DFT results

## the reaction RhCl(PF3)2* + Al* → Rh(PF3)2* + AlCl* on Rh(211)
harmonic transition-state theory on optB88-vdW//rev-vdW-DF2 results
remark: the same calculation in rev-vdW-DF2 missed its lab check on barriers; the barrier may be far too high, as the path may not begin at the reactant's lowest pose; only an estimate, as no saddle converged
log10 of the backward rate constant in s⁻¹ (300 °C, per site at unit coverages): 4.0